a-InGaZnO4 (cooling rate 270 K/ps), Zn atom (bonded to 4 O at 1.93 to 2.09 Å), undefected host, quenched structure no. 4 by LAK on r2SCAN geometries (remark: such values missed their lab check; a learned potential made the glass; the sign means little, as η is near 1) → C_Q(⁶⁷Zn) -18.6 MHz